HCl-mediated Ti–O bond scission in the TiO$_2$ model cluster TiF$_3$-OTi(OH)$_3$ in water, 3 further explicit waters, etchant at 1 mol/L, its parts already together, a path on which the metal first binds the new group / ωB97M-V/SMD//B3LYP-D4 (remark: this method missed its lab check; includes the metal's uptake of water; the metal may hold too few waters; forms with a further bridge, which can be much lower, were left out) / Gibbs free energy of association of the separated reactants into the reactant complex at 25 °C: -20.3 kJ mol⁻¹ / ΔG of TS1 for Ti-Cl bond formation at 25 °C with respect to the separate reactants: -10.4 kJ mol⁻¹ / free energy of intermediate 1 (bond not yet cleaved, new ligand other than water bound to the metal) at 25 °C with respect to the separated reactants: -34.3 kJ mol⁻¹ / free energy of the hydrogen-transfer transition state TS2 with respect to the isolated reactants at 25 °C: -9.3 kJ mol⁻¹ / ΔG(separated reactants → Int2) at 25 °C, with the bond still intact and a new ligand other than water on the metal: -22.8 kJ mol⁻¹ / Gibbs free energy change from the isolated reactants to transition state 3 (titanium–oxygen bond scission) at 25 °C: 23.1 kJ mol⁻¹
the aqueous cleavage of the Si-Si bond of Si(OSiH3)3-SiH3 (a cluster model of silicon under its native oxide) by water, 3 further explicit waters, in pure water, associative path / r2SCAN-D4/SMD//B3LYP-D4 (remark: this method missed its lab check) / Gibbs free energy of association of the separated reactants into the reactant complex at 25 °C: 26.5 kJ mol⁻¹ / free energy of activation from the separated reactants to the first transition state at 25 °C (Si–O bond formation with 2 hydrogen transfers): 82.1 kJ mol⁻¹ / G$_{rel}$ of the 1st intermediate (adduct, T = 25 °C, referenced to separated reactants): 73.8 kJ mol⁻¹ / free energy of the hydrogen-transfer transition state TS2 with respect to the isolated reactants at 25 °C: 74.6 kJ mol⁻¹ / G(INT2, adduct) − G(separated reactants) at 25 °C: 74.3 kJ mol⁻¹ / Gibbs energy of the third transition state relative to the separated reactants (Si-Si breaks and H transfer, 25 °C): 113.6 kJ/mol
the aqueous oxidation of the Ge-H bond of Ge(SiH3)3-H (a cluster model of SiGe) by HO2⁻, 3 further explicit waters, etchant at 1 mol/L, one-step oxidation / ωB97M-V/C-PCM//B3LYP-D4 (remark: this method missed its lab check) / Gibbs free energy of association of the separated reactants into the reactant complex at 25 °C: 24.4 kJ mol⁻¹ / Gibbs free energy of the product complex relative to the separated reactants at 25 °C: -323.8 kJ mol⁻¹
the aqueous cleavage of the Si-N bond of Si(NH2)2F-NHSiH3 (a cluster model of silicon nitride) by HCl, 3 further explicit waters, etchant at 1 mol/L, its parts already together, associative path / PBE0-D3(BJ)/SMD//B3LYP-D4 (remark: this method missed its lab check) / Gibbs free energy of association of the separated reactants into the reactant complex at 25 °C: -21.9 kJ mol⁻¹ / ΔG of TS1 for Si-O bond formation at 25 °C with respect to the separate reactants: 7.3 kJ mol⁻¹ / G$_{rel}$ of the 1st intermediate (adduct, T = 25 °C, referenced to separated reactants): -29.0 kJ mol⁻¹ / free energy of the hydrogen-transfer transition state TS2 with respect to the isolated reactants at 25 °C: -2.0 kJ mol⁻¹ / G(INT2, adduct) − G(separated reactants) at 25 °C: -28.5 kJ mol⁻¹ / G(TS3, H transfer) − G(isolated reactants) at 25 °C: -27.2 kJ mol⁻¹
aqueous cleavage of the Si-O bond of Si-OH at a corner of the cage Si4O6, whose other corners bear H (a cluster model of SiO2) by HF, 3 further explicit waters, etchant at 1 mol/L, associative path / ωB97M-V/C-PCM//B3LYP-D4 (remark: this method missed its lab check) / Gibbs free energy of association of the separated reactants into the reactant complex at 25 °C: 33.3 kJ mol⁻¹ / ΔG of TS1 for Si-F bond formation at 25 °C with respect to the separate reactants: 48.9 kJ mol⁻¹ / G$_{rel}$ of the 1st intermediate (adduct, T = 25 °C, referenced to separated reactants): 37.5 kJ mol⁻¹ / free energy of the hydrogen-transfer transition state TS2 with respect to the isolated reactants at 25 °C: 34.0 kJ mol⁻¹ / G(INT2, adduct) − G(separated reactants) at 25 °C: 22.0 kJ mol⁻¹ / free energy of the Si–O bond-forming transition state TS3 relative to the isolated reactants at 25 °C: 39.2 kJ mol⁻¹
HBr-mediated Al–Sb bond scission in the AlSb model cluster Al(OH)$_2$(H$_2$O)-SbH$_2$ in water, 3 further explicit waters, etchant at 1 mol/L, its parts already together, a path on which the metal first binds the new group / r2SCAN-D4/SMD//B3LYP-D4 (remark: this method missed its lab check; includes the metal's uptake of water; the metal may hold too few waters) / Gibbs free energy of association of the separated reactants into the reactant complex at 25 °C: -19.5 kJ mol⁻¹ / ΔG of TS1 for Al-Br bond formation at 25 °C with respect to the separate reactants: -5.1 kJ mol⁻¹ / free energy of intermediate 1 (bond not yet cleaved, new ligand other than water bound to the metal) at 25 °C with respect to the separated reactants: -12.2 kJ mol⁻¹ / G$_{rel}$(TS2) at 25 °C (Al–Sb bond rupture, isolated reactants = 0): 23.8 kJ mol⁻¹ / Gibbs energy of the second intermediate relative to the separated reactants (with the bond broken and a new group other than water on the metal, 25 °C): -9.0 kJ/mol / G(TS3, H transfer) − G(isolated reactants) at 25 °C: -15.5 kJ mol⁻¹
the aqueous cleavage of the Ge-O bond of GeCl(OH)2-OGeH3 (a cluster model of GeO2) by water, 3 further explicit waters, in pure water, associative path / r2SCAN-D4/SMD//B3LYP-D4 (remark: this method missed its lab check) / Gibbs free energy of association of the separated reactants into the reactant complex at 25 °C: 7.1 kJ mol⁻¹ / ΔG of TS1 for Ge-O bond formation at 25 °C with respect to the separate reactants: 20.0 kJ mol⁻¹ / G$_{rel}$ of the 1st intermediate (adduct, T = 25 °C, referenced to separated reactants): 4.6 kJ mol⁻¹ / G(INT2, adduct) − G(separated reactants) at 25 °C: 11.5 kJ mol⁻¹ / ΔG(INT3, adduct) vs. separated reactants at 25 °C: 4.2 kJ mol⁻¹ / ΔG(isolated reactants → Ge–O cleavage TS4) at 25 °C: 26.0 kJ mol⁻¹
aqueous oxidation of the Ge-Ge bond of GeH2(GeH3)-GeH3 (a cluster model of germanium) by H2O2 with NH3, 3 further explicit waters, etchant at 1 mol/L, its parts already together, one-step oxidation / ωB97M-V/C-PCM//B3LYP-D4 (remark: this method missed its lab check) / Gibbs free energy of association of the separated reactants into the reactant complex at 25 °C: 43.9 kJ mol⁻¹ / Gibbs free energy of the product complex relative to the separated reactants at 25 °C: -299.1 kJ mol⁻¹
the aqueous cleavage of the Si-C bond of Si(OH)3-CH3 (a cluster model of a low-k organosilicate) by HF, 3 further explicit waters, etchant at 1 mol/L, associative path / ωB97M-V/C-PCM//B3LYP-D4 (remark: this method missed its lab check) / Gibbs free energy of association of the separated reactants into the reactant complex at 25 °C: 18.7 kJ mol⁻¹ / ΔG‡(TS1) vs. separated reactants (Si–F formation + H transfer, 25 °C): 77.7 kJ mol⁻¹ / Gibbs free energy of the intermediate (adduct) relative to the separated reactants at 25 °C: 70.7 kJ mol⁻¹ / ΔG(25 °C) for separated reactants → TS2 (2 H transfers accompanying Si–C cleavage): 165.1 kJ mol⁻¹ / Gibbs free energy of the product complex relative to the separated reactants at 25 °C: -89.1 kJ mol⁻¹
reaction of HF with the Si native oxide cluster model Si(OSiH$_3$)(SiH$_3$)$_2$-H in water, breaking the Si–H bond, 3 further explicit waters, etchant at 1 mol/L, associative path / DLPNO-CCSD(T)/CBS//B3LYP-D4 plus ωB97M-V/SMD solvation (remark: this method missed its lab check) / Gibbs free energy of association of the separated reactants into the reactant complex at 25 °C: 33.8 kJ mol⁻¹ / free energy of activation from the separated reactants to the first transition state at 25 °C (Si–F bond formation with 2 hydrogen transfers): 69.8 kJ mol⁻¹ / Gibbs free energy of the intermediate (adduct) relative to the separated reactants at 25 °C: 56.9 kJ mol⁻¹ / Gibbs free energy of TS2 (Si–H bond cleavage with H transfer) relative to the separated reactants at 25 °C: 84.8 kJ mol⁻¹ / Gibbs free energy of the product complex relative to the separated reactants at 25 °C: -52.3 kJ mol⁻¹
H$_2$SO$_4$-mediated Si–O bond scission in the SiO$_2$ model cluster SiF$_3$-OSi(OH)$_3$ in water, 3 further explicit waters, etchant at 1 mol/L, its parts already together, associative path / ωB97M-V/C-PCM//B3LYP-D4 (remark: this method missed its lab check) / Gibbs free energy of association of the separated reactants into the reactant complex at 25 °C: 7.7 kJ mol⁻¹ / G$_{rel}$ of the 1st intermediate (adduct, T = 25 °C, referenced to separated reactants): 22.1 kJ mol⁻¹ / Gibbs free energy of TS2 (Si–O bond formation) relative to the separated reactants at 25 °C: 60.0 kJ mol⁻¹ / G(INT2, adduct) − G(separated reactants) at 25 °C: 41.8 kJ mol⁻¹ / ΔG(INT3, adduct) vs. separated reactants at 25 °C: 52.2 kJ mol⁻¹ / ΔG(isolated reactants → Si–O cleavage TS4) at 25 °C: 62.3 kJ mol⁻¹
the aqueous cleavage of the Zr-N bond of Zr(OH)3-NH2 (a cluster model of the oxidised surface of a nitride of Zr) by HF, 3 further explicit waters, etchant at 1 mol/L, a path on which the metal first binds the new group / ωB97M-V/C-PCM//B3LYP-D4 (remark: this method missed its lab check; includes the metal's uptake of water; the metal may hold too few waters) / Gibbs free energy of association of the separated reactants into the reactant complex at 25 °C: -140.3 kJ mol⁻¹ / ΔG of TS1 for Zr-F bond formation at 25 °C with respect to the separate reactants: -98.7 kJ mol⁻¹ / Gibbs free energy of the intermediate (bond intact, new non-water ligand on the metal) relative to the separated reactants at 25 °C: -182.8 kJ mol⁻¹ / G$_{rel}$(TS2) at 25 °C (Zr–N bond rupture, isolated reactants = 0): -121.8 kJ mol⁻¹ / Gibbs free energy of the product complex relative to the separated reactants at 25 °C: -169.4 kJ mol⁻¹
H$_2$SO$_4$-mediated Si–O bond scission in the SiO$_2$ model cluster Si(OH)F$_2$-OSiH$_3$ in water, 3 further explicit waters, etchant at 1 mol/L, its parts already together, associative path / r2SCAN-D4/SMD//B3LYP-D4 (remark: this method missed its lab check) / Gibbs free energy of association of the separated reactants into the reactant complex at 25 °C: 13.4 kJ mol⁻¹ / ΔG of TS1 for Si-O bond formation at 25 °C with respect to the separate reactants: 39.4 kJ mol⁻¹ / G$_{rel}$ of the 1st intermediate (adduct, T = 25 °C, referenced to separated reactants): 35.9 kJ mol⁻¹ / G(INT2, adduct) − G(separated reactants) at 25 °C: 62.5 kJ mol⁻¹ / Gibbs free energy change from the isolated reactants to transition state 3 (silicon–oxygen bond scission) at 25 °C: 67.8 kJ mol⁻¹ / Gibbs free energy of the product complex relative to the separated reactants at 25 °C: 37.7 kJ mol⁻¹
the aqueous cleavage of the V-O bond of VO(OH)2-OVO(OH)2 (a cluster model of V2O5) by HF, 3 further explicit waters, etchant at 1 mol/L, a path on which the metal first binds the new group / r2SCAN-D4/SMD//B3LYP-D4 (remark: this method missed its lab check; includes the metal's uptake of water; the metal may hold too few waters; forms with a further bridge, which can be much lower, were left out) / Gibbs free energy of association of the separated reactants into the reactant complex at 25 °C: 21.7 kJ mol⁻¹ / ΔG of TS1 for V-F bond formation at 25 °C with respect to the separate reactants: 27.5 kJ mol⁻¹ / Gibbs free energy of the intermediate (bond intact, new non-water ligand on the metal) relative to the separated reactants at 25 °C: -9.5 kJ mol⁻¹ / G$_{rel}$(TS2) at 25 °C (V–O bond rupture, isolated reactants = 0): 49.5 kJ mol⁻¹ / Gibbs free energy of the product complex relative to the separated reactants at 25 °C: 19.0 kJ mol⁻¹
aqueous cleavage of the Ga-O bond of Ga(OH)2(H2O)-OIn(OH)2(H2O) (a cluster model of an oxide of In, Ga, Zn or Sn, such as IGZO or ITO) by F⁻, 3 further explicit waters, etchant at 1 mol/L, a path on which the metal first binds the new group / r2SCAN-D4/SMD//B3LYP-D4 (remark: this method missed its lab check; includes the metal's uptake of water; the metal may hold too few waters; forms with a further bridge, which can be much lower, were left out) / Gibbs free energy of association of the separated reactants into the reactant complex at 25 °C: -36.7 kJ mol⁻¹ / ΔG of TS1 for Ga-F bond formation at 25 °C with respect to the separate reactants: -11.2 kJ mol⁻¹ / Gibbs free energy of the intermediate (bond intact, new non-water ligand on the metal) relative to the separated reactants at 25 °C: -37.9 kJ mol⁻¹ / G$_{rel}$(TS2) at 25 °C (Ga–O bond rupture, isolated reactants = 0): -15.6 kJ mol⁻¹ / Gibbs free energy of the product complex relative to the separated reactants at 25 °C: -24.3 kJ mol⁻¹
Ge–O bond-breaking reaction in aqueous HF$_2$⁻ etching of SiGe oxide, modeled by the Ge(OH)$_3$-OSiH$_3$ cluster, 3 further explicit waters, etchant at 1 mol/L, associative path / LC-ωPBE-D3(BJ)/SMD//B3LYP-D4 (remark: this method missed its lab check) / Gibbs free energy of association of the separated reactants into the reactant complex at 25 °C: 16.5 kJ mol⁻¹ / ΔG of TS1 for Ge-F bond formation at 25 °C with respect to the separate reactants: 34.2 kJ mol⁻¹ / Gibbs free energy of the intermediate (adduct) relative to the separated reactants at 25 °C: 13.0 kJ mol⁻¹ / ΔG‡ of the second TS (Ge–O scission with H transfer, 25 °C) measured from the separated reactants: 42.8 kJ mol⁻¹ / Gibbs free energy of the product complex relative to the separated reactants at 25 °C: 1.9 kJ mol⁻¹